Simulation summary

[DFT-LDA] BaTaS3 (P6_3/mmc, No. 194): calculated bandgap = 0.0 eV
[GW (G0W0 from PBE)] LiHS (Ama2), +4.5% shear strain between [001] and [010]: calculated bandgap = 5.8 eV
[DFT (PBEsol)] Sr2AlTaO6 (strontium aluminum tantalate) (P4/mmm, No. 123): calculated bandgap = 1.0 eV
[r2SCAN meta-GGA] FeB (iron monoboride) (Cmcm, No. 63): calculated bandgap = 0.0 eV; vs lab value: FeB (Pnma): band gap 0 eV (a metal, no gap)
[DFT (PBE)] BaSnCO (P3m1): calculated bandgap = 0.2 eV
[HSE06@PBE] W3MoS3Se5 (P3m1): calculated bandgap = 0.8 eV
[GFN1-xTB (tight binding)] Ti2SSe3, freestanding sheet, uniaxial ΔL/L0 = -0.75% along the in-plane direction orthogonal to a shortest lattice vector: calculated bandgap = 0.0 eV
[HSEsol] HfSi2O6 (C222, No. 21): calculated bandgap = 6.5 eV
[DFT (PBEsol)] Mg2Ge2N3Cl3 (R3, No. 146), under biaxial strain of +1.2% in the (10-10) plane: calculated bandgap = 1.8 eV
[DFT (PBE)] HfSi2N4 (Cc): calculated bandgap = 1.9 eV
[TASK] Sn2Ge2S7Se (P3m1, No. 156), at a pressure of 8 GPa: calculated bandgap = 0.4 eV
[r2SCAN meta-GGA] ZrSe2 (zirconium(IV) selenide), freestanding sheet: calculated bandgap = 0.9 eV
[r2SCAN meta-GGA] Mg3Hf2O7 (Cmc2_1, No. 36): calculated bandgap = 5.3 eV
[optB86b-vdW] Sn2SSe3 (P3m1), on the lattice of W2SSe3: calculated bandgap = 0.0 eV
[r2SCAN+D4] KCdF3 (potassium cadmium trifluoride) (Pm-3m, No. 221), same cell size and shape as KZnF3: calculated bandgap = 3.7 eV
[PBE+D3(BJ)] trigonal tellurium (P3_221, No. 154), under uniaxial strain of +1% in the [1-100] direction, other dimensions fixed (remark: doubtful: the gap is so narrow that the bands may be crossed or inverted): calculated bandgap = 0.0 eV; vs lab value: unstrained Te (P3121): band gap 0.33 eV (0 K)